Simulation summary

At the r2SCAN+rVV10//rev-vdW-DF2 level, NH3 on C6H6/Mo(110) at a precoverage of 1.7 C6H6/nm² (supercell area of 1.75 nm²) (remark: the same calculation in rev-vdW-DF2 missed its lab check on clean surfaces) shows an adsorption energy ΔE_ads (exothermic negative) of -0.91 eV.
At the ωB97M-V//r2SCAN+rVV10 level, SiCl4 on F-terminated Si(111), all top-layer Si dangling bonds capped by F (0.87 intact molecules per nm²) (remark: not checked against measurements; an idealized termination) shows an adsorbate binding energy E_b (more negative = stronger binding) of -0.29 eV.